First-principles data

According to HSE06 on r²SCAN geometries, an O atom (bonded to 1 Ga and 2 Zn; to 1 Ga and 3 Zn without the defect; 3.80 Å from the defect) at interstitial H (charge +1; as a hydroxyl; nearest metals Ga at 2.2 Å, Ga at 2.4 Å, Ga at 2.6 Å, Ga at 3.1 Å and Zn at 3.3 Å) in amorphous oxide of Ga and Zn in the atomic ratio 2:1 (remark: such values missed their lab check; a learned potential made the glass) has a quadrupole coupling C_Q of ¹⁷O of 5.03 MHz.
According to r²SCAN, an O atom (bonded to 1 In and 3 Zn; 2.90 Å from the defect) at two interstitial H from a split H2 (charge 0; as one H on metal and a hydroxyl; the metals nearest to either H are Zn at 1.7 Å, Zn at 1.8 Å, Zn at 2.2 Å, In at 2.6 Å and In at 2.8 Å) in amorphous In-Ga-Zn-O (In:Ga:Zn = 2:1:3) (remark: such values missed their lab check; a learned potential made the glass) has a quadrupole coupling C_Q of ¹⁷O of -1.52 MHz and a field-gradient asymmetry η of 0.58.